Simulation summary

Task: estimate the DFT-r2SCAN result for the O-site F dopant in amorphous InGaZnO (In/Ga/Zn = 2/1/1) (charge +1, as a fluoride ion, with F bonded to Ga at 1.96 Å, Zn at 2.11 Å, In at 2.18 Å) (remark: a learned potential made the glass).
Answer: highest harmonic wavenumber of the defect's atoms, with the host held 395 cm-1 and Bader charge of that F -0.79 e